β-phase Si3N4(10-10) with 4.5 NH2 and 4.5 NH per nm² and 1.5 HF per nm² adsorbed on it, A = 1.32 nm² per surface cell | r²SCAN+rVV10 | shift of the vacuum level from the unmodified surface, relative to the potential deep in the slab: 0.19 eV